First-principles data

(110) rs-MgO/rs-BeO SL, 3 and 1 cation planes in turn, stress-free
functional: HSE06 on r2SCAN+rVV10 geometries
remark: not checked against measurements
energy with respect to 0.75 rock-salt MgO + 0.25 wurtzite BeO: 250.1 meV per formula unit